Computed values

compound & case & method & energy of the highest occupied electronic state of the slab with respect to the vacuum level [eV] & vacuum-referenced conduction band minimum (CBM) of the slab [eV] \\
\hline
hydroxylated m-HfO2(-111) (2.3 terminal OH/nm², 2.3 bridging OH/nm²) & inhibitor layer of (dimethylamino)trimethylsilane (bound by SiMe3(NMe2) + H* → SiC3H9* + C2H7N), 1.31 nm² slab cell, inhibitor loading 0.8 molecules/nm² & r2SCAN+rVV10 & -6.65 & -1.98 \\